[rev-vdW-DF2 on r2SCAN+rVV10 geometries] As2Se3 in the amorphous state, reaction As-Se + NH3 → As-NH2 + H-Se of one molecule with one As-Se bond, mean over 3 typical bonds (remark: barely checked against measurements; a learned potential made the glass; probably about 0.2 eV too low, to judge by coupled cluster on molecules; at some sites the attacked bond doesn't fully break; a higher saddle may lie on the way; at some sites a higher saddle may lie on the way; at some sites it includes the molecule's move from another atom, where it may react more easily): E_act with respect to the molecule's most favorable state next to the bond = 1.36 eV
[DD-PBE0 on HSE06 geometries] polar orthorhombic HfO2 (Pca2_1, no. 29), Mg_Hf-H_i, charge 0, spin 1/2, about C1 symmetry, nucleus: O with 2 Hf at 2.00 to 2.09 Å and 1 Mg at 2.13 Å, 2.64 Å from the atom with the most spin (remark: this charge is never the stable one; the electron may be partly the host's own): isotropic hyperfine interaction with the oxygen-17 nucleus = -8.38 MHz, ¹⁷O dipolar hyperfine coupling T (A∥ = a_iso + 2T) = -8.86 MHz, electric quadrupole interaction constant eQV_zz/h of O-17 = -1.03 MHz, ∫(ρ↑ − ρ↓) dV over the atom's Voronoi cell = 0.050 electrons
[r²SCAN] amorphous gallium zinc oxide with an atomic Ga:Zn ratio of 1:1, O atom (bonded to 1 Ga and 2 Zn; to 1 Ga and 3 Zn without the defect; 3.89 Å from the defect) at interstitial H (charge +1; as a hydroxyl; nearest metals Zn at 2.4 Å, Zn at 2.4 Å, Zn at 2.4 Å, Zn at 2.7 Å and Ga at 2.7 Å) (remark: not checked against measurements; a learned potential made the glass; without the cell's charged background, about 0.2 eV higher per unit of positive charge; with the core hole its sign may differ): O 1s binding energy shift in the initial-state approximation, relative to the O mean in the pristine film = -0.11 eV, O 1s binding energy shift in the initial-state approximation, relative to the same atom without the defect = -0.06 eV
[LDA on r2SCAN+rVV10 geometries] shorted TiC/PbZr0.5Ti0.5O3/TiC ferroelectric capacitor (tetragonal P4mm film, all layers (001)-oriented), 16 cation planes thick, ending in (Zr,Ti)O2 below and PbO above, ordered alloy, rock-salt TiC strained to fit the film, abrupt single-domain model (remark: not checked against measurements; the electrode is strained by up to 7.7%; carriers spilled into the film in r2SCAN+rVV10, so barriers and fields reflect a pinned band edge, not the interface): difference in average electron barrier height of the two interfaces (polarization up minus down) = -0.29 eV
[r2SCAN+rVV10//rev-vdW-DF2] bond-breaking step SiClCH3* → CH3* + SiCl* on C54-TiSi2(131) (a < b < c) terminated in Si/Ti (remark: the same calculation in rev-vdW-DF2 missed its lab check): activation energy (Ea) relative to the adsorbed reactant state = 1.48 eV
[PBEsol on r2SCAN geometries] an extra Ge atom in organosilicate glass (SiCOH) with CH2 as a quarter of its bridges, charge +1, Fermi level at mid-gap, mean over cells' lowest sites (remark: not checked against measurements; the glass is a bond-switching model): insertion energy relative to bulk Ge = 3.30 eV, solution energy referenced to the isolated Ge atom = -0.85 eV
[LC-ωPBE-D3(BJ)/SMD//B3LYP-D4] HF2⁻ attack on a GeH2(SiH3)-SiH3 cluster representing SiGe with Ge–Si bond rupture in aqueous medium, 1 further explicit water, etchant at 1 mol/L, direct path with no adduct (remark: this method missed its lab check; with so few waters the barrier may be far off; ωB97M-V's barriers for Ge and SiGe are far above those from measured etch rates): ΔG‡(25 °C, largest rise from reactants or any earlier minimum) = 169.6 kJ/mol, log10 of the per-bond transition state theory rate in s⁻¹ at 25 °C in 1 M etchant = -16.9
[r²SCAN] amorphous indium gallium oxide with an atomic In:Ga ratio of 1:5, In atom (bonded to 6 O; 3.51 Å from the defect) at an O vacancy holding two H (charge 0; as two H on metals; the missing O was bonded to 3 Ga; nearest metals Ga at 2.0 Å, Ga at 2.1 Å, Ga at 2.5 Å, Ga at 3.4 Å and In at 3.5 Å) (remark: such values missed their lab check, which had only other elements; a learned potential made the glass): QCC C_Q for In-115 = 74 MHz, EFG asymmetry parameter η = 0.34
[r2SCAN+rVV10 on rescaled r2SCAN geometries] ZrB2 (P6/mmm, no. 191), Cl bound to the Zr vacancy, Cl next to 4 B and 2 Zr, including the vacancy's formation, Cl taken from Cl2 gas, removed Zr referred to the pure element (remark: not checked against measurements): heat of solution without zero-point correction = 8.95 eV, energy of solution corrected for zero-point vibrations using r2SCAN frequencies = 8.98 eV
[RPBE on rescaled r2SCAN geometries] one carbon atom introduced into the amorphous TiN structure, mean over cells, without zero-point energy (remark: not checked against measurements; a site's energy may be too low, if the glass itself settled; a most stable site has a host atom moved to another place, and a lower one may have been missed; leaves out a cell with no converged saddle; for H in metallic glasses such barriers are mostly above the measured ones; a learned potential made the glass): energy barrier to diffusion E_diff = 3.32 eV
[r2SCAN+rVV10] monolayer AlS isostructural with GaSe, on a monolayer of polar Ga2S3 isostructural with α-In2Se3, 1×1 on 1×1 cells, the polar layer strained to fit, the polar layer's dipole away from GaSe-type AlS, which lies on its sixfold side (remark: not checked against measurements): E_VBM − E_vac (top-side vacuum, k at 0.37 of Γ→K) = -6.357 eV, projected weight of the highest-energy valence band state on layer 1 from the bottom = 6 %, projected weight of the highest-energy valence band state on layer 2 from the bottom = 94 %, E_CBM(M) − E_vac (top side) = -4.911 eV, share of the CBM partial charge density in layer 1 from the bottom = 98 %, share of the CBM partial charge density in layer 2 from the bottom = 2 %
[RPBE//rev-vdW-DF2] CH2CCHCC on Al-terminated NiAl(100) (remark: the same calculation in rev-vdW-DF2 missed its lab check): E_f (vs. CH4(g), H2(g)) = 7.27 eV
[RPBE] Zn3 cluster adsorbed on the bare theta-TaN(0001) surface with Ta termination, lowest form found, unreacted with the surface (remark: the same calculation in r2SCAN+rVV10 missed its lab check): energy gain per atom on clustering of isolated adatoms (positive if clustering is favorable) = -0.05 eV, single-atom removal energy, referenced to an isolated adatom on the surface = -0.03 eV, excess energy per atom relative to the bulk metal = -0.61 eV, energy released per atom on forming the adsorbed cluster from free gas-phase atoms (positive if exothermic) = 1.35 eV
[DD-r2SCAN] beta-Si3N4, Ta_i center, net spin 2 μB at charge +1 and 1 μB at charge 0 (remark: such barriers missed their lab check, and real ones can be far lower): classical barrier for electron capture at charge state +1 (configuration-coordinate diagram) = 1.84 eV, Marcus barrier height for electron trapping at the defect with charge +1 = 1.34 eV
[ωB97M-V/SMD//B3LYP-D4] first reaction intermediate formed when the HF2⁻ ion cleaves the Si-O bond of SiF3-OSi(OH)3 (a model cluster for SiO2) in aqueous solution, 1 further explicit water, etchant at 1 mol/L, associative path; at this point: adduct: Wiberg index of the scissile Si–O bond to the leaving group = 0.68, IAO partial charge of the central Si = 2.06 e, IAO charge on the leaving O = -1.03 e
[rev-vdW-DF2] a bilayer of GaSe-type Ga2SeTe (Te-Ga-Ga-Se from the bottom) on GaSe-type Ga2SeTe (Se-Ga-Ga-Te from the bottom) sliding from AbbA BccB to AbbA CaaC stacking, sites lettered from the bottom, anions in capitals (remark: not checked against measurements; sensitive to the choice of valence shells): interlayer binding energy = 16.34 meV/Å², barrier to relative in-plane translation of the layers = 17.57 meV per unit cell, sliding barrier per area ΔE/A = 1.304 meV/Å², maximum shear stress along the interlayer sliding path = 289 MPa
[ωB97X-D3(BJ)] the reactant complex of the gas-phase protolysis ZrCl4 + CH3SH → Zr(CH3S)Cl3 + HCl, singlet: entropy relative to the separated reactants at 298 K and 1 bar = -143.8 J/(mol K), q_Hirshfeld (first reactant fragment) = -0.24 e
[rev-vdW-DF2 with spin-orbit coupling] a bilayer of SnSSe (Se-Sn-S from the bottom) on GaSe in AbbA CbA stacking, sites lettered from the bottom, anions in capitals, strained to a common lattice (remark: not checked against measurements): E_VBM − E_vac (top-side vacuum, k at 0.21 of Γ→K) = -6.243 eV, projected weight of the highest-energy valence band state on layer 1 from the bottom = 81 %, projected weight of the highest-energy valence band state on layer 2 from the bottom = 19 %, E_CBM(M) − E_vac (top side) = -5.660 eV, share of the CBM partial charge density in layer 1 from the bottom = 4 %, share of the CBM partial charge density in layer 2 from the bottom = 96 %
[DD-PBE0] interstitial H in a non-crystalline In-Si-Zn mixed oxide (In:Si:Zn = 3:1:2 by moles of metal), Fermi level at the conduction band minimum, against ½H2 (remark: a learned potential made the glass; not checked against measurements; some of its traps are shallow in r2SCAN, and may ionise in a larger cell): σ of the defect formation energy E^f over all sampled sites for q = -1 = 0.45 eV
[DD-RSH-CAM] LiNbO3-type TaLiO3, Bi_Ta center (remark: this charge state isn't settled): r_min(Bi–O), charge state q = +2 = 1.98 Å, off-center distance of the Bi dopant, charge state +2 = 0.26 Å, r_min(Bi–O), charge state q = +1 = 2.00 Å, off-center distance of the Bi dopant, charge state +1 = 0.18 Å, r_min(Bi–O), charge state q = 0 = 2.02 Å, off-center distance of the Bi dopant, charge state 0 = 0.05 Å
[HSE] rocksalt MgO, Li_Mg-H_i, charge -1, spin 1/2, about C3v symmetry, nucleus: Mg with 1 H at 1.97 Å and 6 O at 2.10 to 2.14 Å, 1.97 Å from the atom with the most spin, mean of 3 alike (remark: this charge is never the stable one; the isotropic part lacks core polarization): smallest-magnitude principal value of the ²⁵Mg hyperfine tensor = 1.65 MHz, ²⁵Mg HFC principal component Aii (middle in magnitude) = 3.42 MHz, principal value of A(²⁵Mg) with the greatest magnitude = 3.42 MHz
[PBEsol ΔSCF on r2SCAN+rVV10 geometries] bare monoclinic ZrO2(-111), C atom (bonded to H and 3 F) of intact adsorbed CHF3, coverage 0.75 per nm² (remark: its lab check passed, but had no case like this; less sure, as electrons probably drifted into a level that the hole pulls down): BE(C 1s) relative to E_vac of the surface prior to adsorption (single-line experimental calibration) = 297.56 eV
[rev-vdW-DF2//r2SCAN+rVV10] dimer-reconstructed (100) face of Si0.5Ge0.5 with OH bound to each dimer's silicon atom and H to its germanium partner, alternating sides along the row, etch step (*Ge)2(*GeH)Si(OH) + HF(g) → (*Ge)(*GeH)SiF(OH) + *GeH (HF breaking the Si-Ge back bond), at the Si that starts bonded to O at 1.66, Ge at 2.38, Ge at 2.39 and Ge at 2.46 Å, whose 2.38 Å bond breaks, 1.22 nm² cell (remark: not checked against measurements; one random arrangement of the alloy): reactant adsorption energy (negative if bound) = -0.66 eV, relative energy of the product (separated reactants = 0) = -0.57 eV, reaction energy at the most favourable site found (product relative to separated reactants) = -0.77 eV
[HSE06 on r2SCAN geometries] amorphous gallium zinc oxide with an atomic Ga:Zn ratio of 1:2, O atom (bonded to 1 Ga and 2 Zn; 3.79 Å from the defect) at an O vacancy holding two H (charge 0; as two H on metals; the missing O was bonded to 2 Ga and 1 Zn; nearest metals Zn at 1.7 Å, Ga at 2.3 Å, Ga at 2.3 Å, Zn at 3.4 Å and Ga at 3.4 Å) (remark: such values missed their lab check; a learned potential made the glass): ¹⁷O quadrupolar coupling constant C_Q = 4.53 MHz